Computed values

Calculations on PuSe (Pm-3m) with hybrid DFT (HSE06) (remark: doubtful; without LO-TO splitting) yield a top zone-centre optical mode of 109 cm-1.

With MACE-MPA-0 (machine-learned potential), we obtain for cubic CrCo3Te4 (P-43m) a lowest q = 0 optical phonon frequency ν_opt (minus sign if imaginary) of 61.15 cm-1.

With MVS, we obtain for orthorhombic Mn3CdO4 (Pmmm) (remark: not the ground state) a magnetization M of 1.88 μB/atom.

With DFT-PBEsol, we obtain for TaW6Ru (P4/mmm) an atomic volume of 15.6 Å³/atom.

With DFT-PBEsol, we obtain for orthorhombic CdZn3Se3Te (Imm2) an atomic volume of 25.2 Å³/atom.

Calculations on tetragonal LaZrPd6 (P4/mmm) (+0.75% uniaxial deformation along [100]) with rSCAN yield a D(E) averaged from about 0.2 eV below to about 0.2 eV above EF of 0.180 states/eV per atom.

With WC, we obtain for tetragonal Ca5Au4Pb (P4/mmm) (remark: doubtful) a D(E) averaged from about 0.2 eV below to about 0.2 eV above EF of 0.552 states/eV per atom.

Calculations on hexagonal W2MoSe6 (P-6m2) (at p = 1 GPa) with GFN1-xTB (tight binding) yield an average electron effective mass of 0.82 m_e.

Calculations on orthorhombic Cd6SSe2Te3 (Pmm2) with N12 yield a lowest q = 0 optical phonon frequency ν_opt (minus sign if imaginary) of 20.42 cm-1.

Calculations on monoclinic Ba2CdAuZn4 (Pm) with DFT (r2SCAN) yield a density of 7.282 g/cm3, an average nearest-neighbour interatomic distance of 2.817 Å, a cell length a of 5.004 Å, a b of 7.031 Å, a lattice parameter c of 6.022 Å and a cell angle beta (conventional cell) of 114.5 degrees.

Calculations on orthorhombic SrIn (Cmcm) with DFT-PBEsol yield a longitudinal wave velocity of the polycrystalline aggregate of 3.222 km/s, a vt (polycrystal) of 1.857 km/s and a ΘD (elastic) of 190.2 K.

Calculations on C4H6Se2 (P21/c) with r2SCAN+D3(BJ) yield an atomic volume of 12.7 Å³/atom.

With DFT (r2SCAN), we obtain for hexagonal Ru2Ge (P63/mmc) (remark: doubtful) an E_form of 0.08 eV atom⁻¹.

Calculations on trigonal Hf4SnS7Se3 (P3m1) (+2.4% uniaxial deformation along [11-20]) with rev-vdW-DF2 yield a computed Eg of 0.35 eV.

With PET-OMat-S (machine-learned potential), we obtain for rhombohedral MnNiS2 (R-3m) a polycrystalline shear modulus in the Voigt-Reuss-Hill approximation of 25.86 GPa, an E_Hill of 71.17 GPa, a C11 of 115.0 GPa, a C12 of 39.26 GPa, a C13 of 80.43 GPa and a C33 of 399.1 GPa.

Calculations on orthorhombic Hf4ZrSnN8 (Amm2) (uniaxial [010] strain of +2.4%, laterally clamped) with DFT-PBEsol yield a computed Eg of 0.17 eV.

Calculations on antiperovskite Ca3SnO (uniaxial [111] strain of +1.5%, laterally clamped) with DFT (r2SCAN) yield a strain energy Es of 1.853 meV per atom and an axial stress under uniaxial loading (tensile positive) of 1.941 GPa.

Calculations on triclinic C14H16N2Te6 (P-1) (at p = 4 GPa) with TM yield a computed min. direct gap of 0.618 eV.

With DFT (r2SCAN), we obtain for Mo2As2P (Imm2) (Imm2 order with 10% unlike pairs) a density of 7.248 g/cm3, an average nearest-neighbour interatomic distance of 2.398 Å, a cell length a of 3.393 Å, a b of 17.10 Å and a lattice parameter c of 5.887 Å.

Calculations on orthorhombic C2N2Te3 (Pnma) with DFT (LDA) (remark: doubtful) yield a directional harmonic mean hole mass ⟨1/mh*⟩⁻¹ of 0.761 m_e.

Calculations on monoclinic AlNi2Cu5 (C2/m) with DFT (r2SCAN) yield an average distance from the Al site to its 12 nearest neighbors of 2.532 Å.

Calculations on Ni8Al (I4/mmm) with hybrid DFT (HSE06) yield a magnetization M of 0.63 μB/atom.

Calculations on YMnRh2 (Pmmm) with DFT-PBEsol yield an E_form of -0.39 eV atom⁻¹.

Calculations on monoclinic BeAs2 (C2/c) (-0.8% equibiaxial strain in (001)) with DFT-PBEsol yield a strain energy Es of 1.073 meV per atom and an average in-plane normal stress (+ tensile, − compressive) of -1.137 GPa.

With HLE17, we obtain for trigonal Pt5S8Se2 (P-3m1) (+3% uniaxial deformation along [1-100]) a computed Eg of 0.33 eV.

Calculations on monoclinic NbCo3NiAg (Cm) (Cm chemical order, 42% hetero-pairs) with DFT (r2SCAN) yield a D(E) averaged from about 0.4 eV below to about 0.4 eV above EF of 0.901 states/eV per atom, a spin polarization near the Fermi level of -42.83 % and a maximum local spin moment of 1.772 μB.

With DFT-PBEsol, we obtain for cubic Co7Sn (Fm-3m) (using the Pd7Sn cell parameters) a magnetization M of 1.47 μB/atom.

With WC, we obtain for tetragonal CoPt2Ni (P4/mmm) an E_form of -0.08 eV atom⁻¹.

Calculations on Cd2Hg2SSe3 (R3m) with DFT (r2SCAN) yield an atomic volume of 28.4 Å³/atom.

Calculations on triclinic C6H6AlIO2 (P-1) with rVV10 yield an atomic volume of 12.2 Å³/atom.

Calculations on TaNbCo4 (P-6m2) with hybrid DFT (HSE06) yield a D(E) averaged from about 0.4 eV below to about 0.4 eV above EF of 0.489 states/eV per atom, a spin polarization near the Fermi level of 0.01 % and a maximum local spin moment of 2.171 μB.

Calculations on tetragonal Ag2Bi2O2SSe (P4mm) with rev-vdW-DF2 yield a computed min. direct gap of 0.684 eV.